crystal	symmetry	system	method	remark	result
In2GaAl3Sb6	P1, no. 1	Pb replacing Al (Pb_{Al}) (site 1 of 2), 1 in 9	r2SCAN+rVV10	doubtful	substitution energy E_sub 1.29 eV
TiSn2TaS8	P2/m, no. 10	2D sheet, 1 layer	MACE-MPA-0 (machine-learned potential)	doubtful: it includes the strain energy of another functional's geometry	heat of formation -0.73 eV/atom
Be2CdZn2Se5	R3m, no. 160	neutral Se-site vacancy (V_{Se}) (next to 1 Be and 3 Zn), 40-atom cell, from the pure elements	r2SCAN+D4+SOC	doubtful: it includes the strain energy of another functional's geometry	defect formation enthalpy ΔHf 4.21 eV
SrLaBiZrO6	R3	-	r2SCAN	-	computed energy gap 3.76 eV
Ti3Ni4	R-3, no. 148	Pb replacing Ti (Pb_{Ti}), 1 in 12	r2SCAN	doubtful: the cells may differ in a second way, such as a distortion that only some of them made, so their differences needn't come from the stated change	density of states within about 0.4 eV of the Fermi energy 0.677 states/eV per atom
ZrPt3Se5Te3	P3m1	Br substituting for Se (site 5 of 5), 1 in 15	HSE06	-	density of states within about 0.4 eV of the Fermi energy 0.286 states/eV per atom
Y8P3S4	C2/m, no. 12	neutral Y-site vacancy (V_{Y}) (next to 3 P and 3 S), 30-atom cell, from the pure elements	PET-MAD-S 1.6 (machine-learned potential)	-	defect formation enthalpy ΔHf 3.28 eV
Ge13SiC2	P1	As substituting for Ge (site 2 of 13), 1 in 26	PBEsol	-	computed energy gap between occupied and unoccupied states 0.000 eV
ordered In0.25Al0.75P0.25As0.75	R3m, no. 160	(11-20)-oriented surface, 8.1 Å film	r2SCAN+SOC	doubtful: it includes the strain energy of another functional's geometry	surface energy γ 0.80 J/m2
Ce2N2Se	P-3m1	(10-11) surface, 9.1 Å film	HSE06	-	computed energy gap 1.50 eV
Cd2Hg2ZnS5	I-4m2	(100) surface, 6.1 Å film	HSEsol	-	computed smallest direct gap 2.175 eV
MgRh4Zn2In	P4/mmm	neutral Mg vacancy, 32-atom cell, from the pure elements	PET-MAD-S 1.6 (machine-learned potential)	-	defect formation enthalpy ΔHf 3.19 eV
MgZr3Rh4	R-3m, no. 166	neutral Mg-site vacancy (V_{Mg}), 32-atom cell, from the pure elements	rMS-RPBEl	doubtful: it includes the strain energy of another functional's geometry	defect formation enthalpy ΔHf 2.12 eV
HfSnGe2O8	Cmmm, no. 65	(010)-oriented surface, 9.9 Å film	vdW-DF3-opt2	-	computed energy gap 1.51 eV
cesium plutonyl chloride	C2/m, no. 12	(001)-oriented surface, 17.7 Å film	HSE06	-	CBM depth below vacuum 4.72 eV
Ta3Mo3C4	P4mm, no. 99	(110)-oriented surface, 8.8 Å film	PBEsol	-	surface energy γ 1.93 J/m2
MnGe	P6/mmm	(10-10) surface, 15.9 Å film	HSE06	-	work function Φ 4.43 eV
FeIr2	C2/m, no. 12	-	r2SCAN+rVV10	not the ground state	computed energy gap 0.00 eV
Ti4AlGeC2	P-6m2, no. 187	-	r2SCAN+rVV10	-	density of states within about 0.4 eV of the Fermi energy 0.380 states/eV per atom
Y4TeSe2	R-3m	neutral Se vacancy, 28-atom cell	rev-vdW-DF2	-	density of states within about 0.4 eV of the Fermi energy 0.704 states/eV per atom
Nb5C2	C2/c, no. 15	(001)-oriented surface, 13.6 Å film	HSE06	-	computed energy gap 0.00 eV
TaNb2O6	P42/mnm	(100) surface, 9.8 Å film	optB88-vdW	-	CBM depth below vacuum 4.80 eV
Fr3FeF6	Fm-3m, no. 225	Mg replacing Fe (Mg_{Fe}), 1 in 4	r2SCAN	-	M_tot per cell 14 Bohr magnetons; largest local magnetic moment (spin contribution) 3.929 Bohr magnetons
Cs2LaAgI6	P-3m1, no. 164	(10-10)-oriented surface, 7.2 Å film	r2SCAN	doubtful: it includes the strain energy of another functional's geometry	surface energy γ 0.07 J/m2